Q: What does MACE-MPA-0 (machine-learned potential) give for GePtO<sub>4</sub> (space group #65)?
A: The polycrystalline shear modulus in the Voigt-Reuss-Hill approximation is 77.94 GPa, the E<sub>Hill</sub> is 203.9 GPa, the ν<sub>H</sub> is 0.308, the longitudinal wave speed c<sub>L</sub> in a polycrystal is 5.718 km/s, the aggregate shear-wave velocity V<sub>S</sub> is 3.010 km/s and the θ<sub>D</sub> from the mean sound velocity is 455.1 K.

Task: estimate the HISS result for Li<sub>7</sub>TaO<sub>6</sub> (space group #146) (+2.4% equibiaxial strain in (0001)).
Answer: calculated energy gap 6.9 eV

Task: estimate the r2SCAN+rVV10 result for In<sub>4</sub>NP<sub>2</sub>Bi (space group #25) (remark: doubtful: it includes the strain energy of another functional's geometry).
Answer: ΔH<sub>f</sub> 0.0 eV atom⁻¹

Q: What does PET-OMat-S (machine-learned potential) give for ScZrAl<sub>4</sub> (space group #216)?
A: The mean atomic volume is 18 Å³/atom.

Q: What does DD-r2SCANH give for Mg<sub>5</sub>CdZn<sub>2</sub>O<sub>8</sub> (space group #123) (under 5 GPa)?
A: The calculated energy gap is 3.7 eV.

Task: estimate the SOGGA11 result for LiSrAs (space group #194).
Answer: aggregate shear-wave velocity V<sub>S</sub> 2.999 km/s and θ<sub>D</sub> from the mean sound velocity 339.7 K

Q: What does GGA-PBEsol give for AgInS2O8 (space group C2/m)?
A: The average electron effective mass is 0.50 mₑ.

Task: estimate the r2SCAN+rVV10 result for HfTaNi<sub>4</sub>Si<sub>4</sub> (space group #65) (under 10 GPa).
Answer: mean atomic volume 12 Å³/atom